First-principles data

2H-MoTe2 [P63/mmc], sheet, 2 layers; LDA (remark: doubtful); hole eff. mass (directional harmonic avg.): 0.661 m_e
triclinic F12MnSb2 [P-1], sheet, 1L nanosheet; rVV10 (remark: doubtful); hole eff. mass (directional harmonic avg.): 3.014 m_e